Computed values

## YScHf (I4mm)
r²SCAN results
cell volume per atom: 26.2 Å^3/atom